Simulation summary

formula & space group & case & functional & density of states within about 0.2 eV of the Fermi level [states/eV per atom] \\
\hline
CuMo & P4/mmm & (110) facet, 9.1 Å thick & HSE06 hybrid DFT & 0.817 \\
PdLaSb₂ & P4/nmm & - & OFR2 & 0.668 \\